DFT results

According to GGA-PBEsol, Ag substituting for Cu in Ba2CuO4 [I4/mmm] (1 in 5) has a DOS within ~0.4 eV of E_F of 0.622 states/eV per atom.
According to r²SCAN-L, a neutral Mg vacancy in Mg2CoAl3 [P63/mmc] (36-atom cell) has a DOS within ~0.4 eV of E_F of 0.539 states/eV per atom.
At the GGA-PBEsol level, Sb_P in skutterudite rhodium triphosphide (1 of 24 replaced) shows a DOS within ~0.4 eV of E_F of 0.129 states/eV per atom.
According to GGA-PBEsol, TiIrCuAl6 [P4mm] has a DOS within ~0.4 eV of E_F of 0.443 states/eV per atom.
According to HISS, Va_Y^× in Mg3YZn3 [P6_3/m] (28-atom supercell) has a DOS within ~0.4 eV of E_F of 0.365 states/eV per atom.
According to r²SCAN, Be substituting for Sn in Ta3Sn [Pm-3n] (25% Be) (remark: doubtful: the average over energy may be far from the value at the Fermi level itself, and can even change the other way) has a DOS within ~0.4 eV of E_F of 0.962 states/eV per atom.
According to r²SCAN, Pd substituting for Al in Cu2Sb-type MnAlGe [P4/nmm] (1 in 8) has a DOS within ~0.4 eV of E_F of 0.421 states/eV per atom, a spin polarization near E_F of 4.16 %, a net spin magnetisation per cell of 19.23 μB and a largest atomic spin magnetic moment of 2.701 μB.
At the rVV10 level, a neutral O interstitial in Pd5Sn7 [I4mm] (36-atom cell) shows a DOS within ~0.4 eV of E_F of 0.365 states/eV per atom.
According to SG4, Sb_In in PdIn [Pm-3m] (1 of 16 replaced) has a DOS within ~0.4 eV of E_F of 0.330 states/eV per atom.
According to GGA-PBEsol, Fe3WB4 [Pc] has a DOS within ~0.4 eV of E_F of 0.640 states/eV per atom, a spin polarization near E_F of -29.66 %, a largest atomic spin magnetic moment of 1.564 μB and a mixing enthalpy with respect to I41/amd WB and I41/amd FeB of 83.07 meV/atom.
At the HISS level, Va_Ti^× (site 2 of 2) in Zr2Ti3C5 [R-3m] (40-atom supercell) shows a DOS within ~0.4 eV of E_F of 0.179 states/eV per atom.
At the GGA-PBEsol level, Va_Si^× in NbSi [P2_13] (32-atom supercell) shows a DOS within ~0.4 eV of E_F of 0.563 states/eV per atom.
At the r²SCAN+D3(BJ) level, Si_Ge in Cu2ZnGeS2Te2 [Fmm2] (1 of 4 replaced) shows a DOS within ~0.4 eV of E_F of 0.097 states/eV per atom.
At the rSCAN level, Ti3TaAl2N2 [P3m1] shows a DOS within ~0.4 eV of E_F of 0.406 states/eV per atom.
At the HSE level, Cd_Zn in Y2Co2Zn [P4/mbm] (1 of 6 replaced) (remark: doubtful: it relaxed to a cell whose proportions differ from the given one's by over 8%) shows a DOS within ~0.4 eV of E_F of 0.410 states/eV per atom, a spin polarization near E_F of 4.88 %, a net spin magnetisation per cell of 10.24 μB and a largest atomic spin magnetic moment of 1.747 μB.
According to HSE12s, Fe substituting for Co (site 2 of 2) in Co4Pt5Cu [P4/mmm] (25% Fe) (remark: doubtful: it relaxed to a cell whose proportions differ from the given one's by over 8%) has a DOS within ~0.4 eV of E_F of 0.287 states/eV per atom, a spin polarization near E_F of -28.89 %, a net spin magnetisation per cell of 12.26 μB and a largest atomic spin magnetic moment of 3.617 μB.
According to r²SCAN, La5Cu4P4O4Cl2 [I4/mmm] has a DOS within ~0.4 eV of E_F of 0.169 states/eV per atom.
According to HISS, Fe substituting for Sn in Ni3Sn [P63/mmc] (1 in 6) has a DOS within ~0.4 eV of E_F of 0.256 states/eV per atom, a spin polarization near E_F of 0.19 %, a net spin magnetisation per cell of 14.83 μB and a largest atomic spin magnetic moment of 3.541 μB.
According to GGA-PBEsol, Ca2Ru3CoGe4 [P-4m2] (remark: doubtful: it relaxed to a cell whose proportions differ from the given one's by over 8%) has a DOS within ~0.4 eV of E_F of 0.591 states/eV per atom.
At the HSE level, Mg_Zr in Zr2Si (dizirconium silicide) [I4/mcm] (1 of 16 replaced) shows a DOS within ~0.4 eV of E_F of 0.487 states/eV per atom.
At the HSE level, Ba3CaRu2O9 [P-3m1] shows a DOS within ~0.4 eV of E_F of 0.457 states/eV per atom.
At the optB88-vdW level, Ta2Ru [Cmcm] shows a DOS within ~0.4 eV of E_F of 0.788 states/eV per atom.
According to HSE, MgMoPd6 [P4/mmm] has a DOS within ~0.4 eV of E_F of 0.319 states/eV per atom.
At the r²SCAN level, Co_Cu (site 1 of 2) in Cu3BiS4 [I-42m] (with 16.7% cobalt) shows a DOS within ~0.4 eV of E_F of 0.541 states/eV per atom.
At the r²SCAN+D3(BJ)-ATM level, Sc_Ti in Ti2Mo2Ru [I4/mmm] (1 of 10 replaced) shows a DOS within ~0.4 eV of E_F of 0.569 states/eV per atom.
According to SOGGA, NbTi5Si6 [Immm] has a DOS within ~0.4 eV of E_F of 0.609 states/eV per atom.
At the r²SCAN level, Ca3CuIn3Si2 [P31m] shows a DOS within ~0.4 eV of E_F of 0.237 states/eV per atom.
According to rVV10, Ta_Te^× (site 2 of 3) in TaW3S5Te3 [Pm] (24-atom supercell) has a DOS within ~0.4 eV of E_F of 0.193 states/eV per atom.
At the GGA-PBEsol level, Va_Fe^× in C15 ZrFe2 [Fd-3m] (24-atom supercell) shows a DOS within ~0.4 eV of E_F of 1.018 states/eV per atom, a spin polarization near E_F of -13.61 %, a net spin magnetisation per cell of 19.86 μB and a largest atomic spin magnetic moment of 1.682 μB.
At the HSE level, N_O (site 2 of 6) in NbTi3O8 [Pmm2] (1 of 16 replaced) shows a DOS within ~0.4 eV of E_F of 0.114 states/eV per atom.
At the r²SCAN level, Co_Ni in Fe3Ni [I4/mmm] (1 of 9 replaced) (remark: doubtful: two programs disagree under PBEsol) shows a DOS within ~0.4 eV of E_F of 0.623 states/eV per atom and a spin polarization near E_F of -57.31 %.
At the r²SCAN level, Hg substituting for Zn in Ba3Zn2Sn2 [C2/m] (1 in 8) shows a DOS within ~0.4 eV of E_F of 0.552 states/eV per atom.